{"formula": "Si0.5Ge0.5 (100) (2×1) dimer-reconstructed surface, one H per dimer atom, partly Cl-substituted (6.5 Cl/nm² in place of H)", "case": "recoil ejection of SiCl from the surface, SiCl with 3 Si-Ge bonds to the surface given 7.543 eV of translational energy straight out along the normal, its Si starting 2.03 Å under the highest atom, single run in a 1.22 nm² cell at 0 K", "xc": "r2SCAN molecular dynamics", "out-of-plane translational kinetic energy of the SiCl group at time 129.03 fs [eV]": 0.98, "out-of-plane translational kinetic energy of the SiCl group at time 159.54 fs [eV]": 0.76, "out-of-plane translational kinetic energy of the SiCl group at time 194.42 fs [eV]": 0.63}